Simulation summary

According to DD-PBE0 on HSE06 geometries, a substitutional Hg impurity at the Si site (HgSi) in beta-trisilicon tetranitride (P6₃/m) (charge state -1, total spin 1/2, point group approx. Cs) has a total net spin on mercury atoms of 0.15 electrons, a total net spin on nitrogen atoms of 0.83 electrons and a total net spin on silicon atoms of 0.02 electrons.